Computed values

[PBEsol+SOC] YFe2GeP (I4mm): N(E) within ~0.2 eV of E_F = 0.605 states/eV per atom